Relaxed structures from a DFT study of Na on Al's site in Al2O3 (R-3c)

They can include metastable forms, forms that only their symmetry keeps from distorting, and reference structures, such as a clean host or a free molecule. Many lattices were held, and may come from another functional. Learned potentials proposed many of the starting structures, and made any amorphous part.

A supercell with the defect (31 Al, 1 Na and 48 O atoms, charge -2), relaxed in r2SCAN:
80
Lattice="4.7596 8.2438 0 9.5191 0 0 4.7596 -2.7479 -8.6642" pbc="T T T"
Al 9.512 0.005 -8.433
Al 14.279 -0.009 -8.433
Al 11.907 4.125 -8.433
Al 16.659 4.122 -8.411
O 5.594 -1.404 -7.692
O 7.887 -0.021 -7.691
O 12.696 5.547 -7.691
O 10.457 -1.37 -7.597
O 12.625 -0.107 -7.588
O 10.254 1.487 -7.589
O 14.995 1.498 -7.596
O 8.056 2.742 -7.589
O 12.818 2.742 -7.589
O 10.244 3.994 -7.596
O 15.005 4.017 -7.589
O 17.395 5.607 -7.589
Al 7.129 1.316 -6.735
Al 11.899 1.374 -6.736
Al 9.575 5.515 -6.734
Al 14.234 5.534 -6.735
Al 11.905 -1.394 -6.26
Al 9.501 2.753 -6.26
Al 14.294 2.762 -6.26
Na 7.14 -1.374 -6.119
O 4.033 -1.48 -5.419
O 9.018 -1.512 -5.365
O 11.198 0.112 -5.414
O 6.319 0.32 -5.365
O 8.603 1.369 -5.418
O 13.343 1.397 -5.414
O 11.159 2.611 -5.414
O 6.406 2.701 -5.421
O 8.738 4.195 -5.421
O 13.544 4.23 -5.419
O 10.844 5.312 -5.364
O 15.798 5.468 -5.421
Al 4.761 0.013 -4.583
Al 9.53 -0.008 -4.583
Al 7.14 4.121 -4.578
Al 11.888 4.116 -4.583
Al 7.108 1.385 -4.106
Al 11.899 1.374 -4.101
Al 9.525 5.462 -4.105
Al 14.306 5.517 -4.106
O 3.307 0.005 -3.257
O 8.062 -0.006 -3.262
O 10.25 1.255 -3.256
O 12.62 2.862 -3.257
O 12.623 5.386 -3.261
O 10.251 6.986 -3.261
O 5.477 1.288 -3.201
O 7.859 2.856 -3.244
O 5.683 4.131 -3.245
O 10.425 4.099 -3.201
O 7.876 5.379 -3.244
O 15.035 6.98 -3.202
Al 9.514 2.729 -2.396
Al 4.747 2.762 -2.396
Al 7.158 6.874 -2.396
Al 11.899 6.87 -2.421
Al 4.758 0.018 -1.926
Al 9.536 -0.007 -1.925
Al 7.14 4.122 -1.932
Al 11.885 4.111 -1.925
O 1.666 -0.118 -1.092
O 6.411 -0.116 -1.086
O 4.029 1.499 -1.092
O 8.758 1.483 -1.129
O 10.967 2.738 -1.091
O 6.22 2.759 -1.077
O 4.047 4.039 -1.128
O 8.78 4.005 -1.077
O 6.42 5.599 -1.078
O 11.174 5.608 -1.086
O 8.617 6.841 -1.128
O 13.355 6.872 -1.085
Al 7.138 1.372 -0.238
Al 4.759 5.498 -0.238
Al 9.522 5.495 -0.238
Al 2.38 1.374 -0.122

A supercell with the defect (31 Al, 1 Na and 48 O atoms, charge -2), relaxed in HSE06:
80
Lattice="4.7596 8.2438 0 9.5191 0 0 4.7596 -2.7479 -8.6642" pbc="T T T"
Al 9.511 0.006 -8.432
Al 14.278 -0.01 -8.432
Al 11.908 4.126 -8.432
Al 16.659 4.122 -8.41
O 5.592 -1.405 -7.694
O 7.886 -0.019 -7.693
O 12.698 5.547 -7.693
O 10.457 -1.369 -7.598
O 12.624 -0.107 -7.589
O 10.253 1.487 -7.589
O 14.994 1.498 -7.597
O 8.056 2.742 -7.59
O 12.818 2.742 -7.589
O 10.244 3.993 -7.597
O 15.005 4.017 -7.589
O 17.394 5.607 -7.589
Al 7.129 1.318 -6.736
Al 11.899 1.374 -6.738
Al 9.574 5.514 -6.736
Al 14.235 5.533 -6.736
Al 11.905 -1.394 -6.258
Al 9.5 2.753 -6.258
Al 14.294 2.762 -6.259
Na 7.14 -1.374 -6.108
O 4.034 -1.48 -5.42
O 9.024 -1.513 -5.363
O 11.199 0.112 -5.415
O 6.317 0.326 -5.364
O 8.603 1.368 -5.419
O 13.342 1.398 -5.414
O 11.158 2.609 -5.414
O 6.406 2.703 -5.422
O 8.737 4.194 -5.422
O 13.543 4.231 -5.419
O 10.84 5.307 -5.363
O 15.799 5.467 -5.421
Al 4.759 0.014 -4.583
Al 9.532 -0.007 -4.583
Al 7.14 4.121 -4.58
Al 11.888 4.113 -4.583
Al 7.107 1.386 -4.104
Al 11.899 1.373 -4.1
Al 9.525 5.461 -4.104
Al 14.307 5.517 -4.104
O 3.308 0.005 -3.258
O 8.063 -0.007 -3.263
O 10.25 1.254 -3.257
O 12.619 2.862 -3.257
O 12.622 5.385 -3.262
O 10.252 6.987 -3.263
O 5.476 1.288 -3.2
O 7.859 2.856 -3.245
O 5.683 4.131 -3.245
O 10.425 4.097 -3.2
O 7.877 5.378 -3.244
O 15.037 6.98 -3.201
Al 9.513 2.729 -2.396
Al 4.747 2.762 -2.397
Al 7.159 6.874 -2.397
Al 11.899 6.87 -2.422
Al 4.759 0.018 -1.924
Al 9.537 -0.008 -1.924
Al 7.14 4.122 -1.931
Al 11.884 4.11 -1.924
O 1.667 -0.119 -1.092
O 6.412 -0.116 -1.086
O 4.029 1.5 -1.092
O 8.757 1.482 -1.129
O 10.966 2.738 -1.091
O 6.22 2.76 -1.077
O 4.047 4.039 -1.129
O 8.78 4.004 -1.077
O 6.421 5.599 -1.078
O 11.174 5.609 -1.086
O 8.618 6.842 -1.129
O 13.355 6.871 -1.086
Al 7.137 1.372 -0.239
Al 4.76 5.499 -0.239
Al 9.522 5.494 -0.239
Al 2.38 1.374 -0.121

A supercell with the defect (31 Al, 1 Na and 48 O atoms, charge -2), relaxed in PBEsol:
80
Lattice="4.7596 8.2438 0 9.5191 0 0 4.7596 -2.7479 -8.6642" pbc="T T T"
Al 9.511 0.005 -8.431
Al 14.279 -0.009 -8.431
Al 11.907 4.126 -8.431
Al 16.659 4.122 -8.409
O 5.595 -1.406 -7.692
O 7.884 -0.021 -7.692
O 12.697 5.55 -7.691
O 10.458 -1.37 -7.598
O 12.624 -0.108 -7.588
O 10.253 1.488 -7.588
O 14.994 1.5 -7.597
O 8.057 2.741 -7.589
O 12.819 2.742 -7.588
O 10.243 3.993 -7.597
O 15.004 4.017 -7.589
O 17.395 5.609 -7.589
Al 7.129 1.319 -6.737
Al 11.899 1.374 -6.738
Al 9.573 5.514 -6.736
Al 14.236 5.532 -6.737
Al 11.903 -1.393 -6.257
Al 9.502 2.753 -6.257
Al 14.294 2.76 -6.258
Na 7.14 -1.374 -6.112
O 4.033 -1.482 -5.417
O 9.017 -1.511 -5.368
O 11.199 0.113 -5.414
O 6.319 0.319 -5.369
O 8.603 1.37 -5.417
O 13.342 1.397 -5.413
O 11.159 2.609 -5.413
O 6.409 2.699 -5.424
O 8.738 4.198 -5.424
O 13.546 4.231 -5.417
O 10.845 5.312 -5.368
O 15.795 5.466 -5.423
Al 4.76 0.012 -4.584
Al 9.53 -0.007 -4.583
Al 7.14 4.122 -4.578
Al 11.889 4.115 -4.583
Al 7.109 1.386 -4.104
Al 11.899 1.373 -4.098
Al 9.525 5.463 -4.104
Al 14.305 5.516 -4.104
O 3.308 0.005 -3.257
O 8.064 -0.005 -3.262
O 10.25 1.254 -3.256
O 12.62 2.863 -3.256
O 12.623 5.384 -3.261
O 10.25 6.987 -3.262
O 5.477 1.285 -3.202
O 7.859 2.858 -3.245
O 5.684 4.13 -3.246
O 10.427 4.1 -3.202
O 7.875 5.378 -3.245
O 15.033 6.981 -3.203
Al 9.514 2.73 -2.398
Al 4.748 2.761 -2.398
Al 7.157 6.873 -2.398
Al 11.899 6.87 -2.422
Al 4.757 0.016 -1.922
Al 9.536 -0.006 -1.922
Al 7.14 4.122 -1.93
Al 11.886 4.111 -1.922
O 1.668 -0.118 -1.092
O 6.412 -0.118 -1.086
O 4.027 1.501 -1.092
O 8.756 1.485 -1.129
O 10.967 2.736 -1.091
O 6.219 2.759 -1.077
O 4.049 4.038 -1.129
O 8.781 4.004 -1.077
O 6.42 5.601 -1.078
O 11.175 5.61 -1.086
O 8.616 6.84 -1.128
O 13.354 6.872 -1.085
Al 7.137 1.372 -0.239
Al 4.759 5.499 -0.239
Al 9.522 5.495 -0.24
Al 2.38 1.374 -0.124

A supercell with the defect (31 Al, 1 Na and 48 O atoms, charge -2), relaxed in RPBE:
80
Lattice="4.7596 8.2438 0 9.5191 0 0 4.7596 -2.7479 -8.6642" pbc="T T T"
Al 9.511 0.004 -8.43
Al 14.279 -0.01 -8.43
Al 11.907 4.127 -8.43
Al 16.659 4.122 -8.409
O 5.593 -1.405 -7.688
O 7.886 -0.02 -7.688
O 12.697 5.547 -7.687
O 10.455 -1.37 -7.598
O 12.626 -0.104 -7.588
O 10.255 1.484 -7.588
O 14.996 1.497 -7.598
O 8.053 2.741 -7.59
O 12.815 2.743 -7.588
O 10.245 3.996 -7.598
O 15.006 4.021 -7.589
O 17.397 5.605 -7.589
Al 7.129 1.319 -6.737
Al 11.899 1.374 -6.738
Al 9.573 5.513 -6.736
Al 14.237 5.532 -6.737
Al 11.904 -1.393 -6.257
Al 9.502 2.753 -6.258
Al 14.293 2.761 -6.258
Na 7.14 -1.374 -6.106
O 4.033 -1.478 -5.419
O 9.018 -1.508 -5.369
O 11.198 0.109 -5.414
O 6.315 0.318 -5.37
O 8.606 1.369 -5.418
O 13.345 1.398 -5.413
O 11.156 2.611 -5.413
O 6.407 2.703 -5.425
O 8.736 4.194 -5.424
O 13.543 4.228 -5.419
O 10.847 5.309 -5.369
O 15.799 5.467 -5.423
Al 4.759 0.013 -4.584
Al 9.532 -0.006 -4.583
Al 7.14 4.121 -4.578
Al 11.889 4.114 -4.583
Al 7.108 1.385 -4.105
Al 11.899 1.373 -4.098
Al 9.526 5.462 -4.105
Al 14.305 5.517 -4.105
O 3.304 0.005 -3.257
O 8.059 -0.006 -3.265
O 10.252 1.257 -3.256
O 12.622 2.86 -3.256
O 12.625 5.388 -3.263
O 10.254 6.983 -3.265
O 5.479 1.289 -3.202
O 7.861 2.854 -3.245
O 5.68 4.13 -3.246
O 10.423 4.099 -3.202
O 7.878 5.381 -3.245
O 15.036 6.978 -3.202
Al 9.513 2.729 -2.397
Al 4.748 2.762 -2.398
Al 7.158 6.873 -2.397
Al 11.899 6.87 -2.423
Al 4.758 0.017 -1.923
Al 9.537 -0.007 -1.922
Al 7.14 4.122 -1.93
Al 11.885 4.11 -1.922
O 1.667 -0.113 -1.092
O 6.41 -0.114 -1.087
O 4.024 1.497 -1.092
O 8.755 1.48 -1.129
O 10.971 2.735 -1.091
O 6.223 2.759 -1.077
O 4.046 4.042 -1.129
O 8.779 4.007 -1.077
O 6.419 5.597 -1.078
O 11.173 5.606 -1.087
O 8.621 6.841 -1.128
O 13.358 6.872 -1.086
Al 7.138 1.372 -0.239
Al 4.759 5.499 -0.239
Al 9.522 5.495 -0.24
Al 2.38 1.374 -0.122
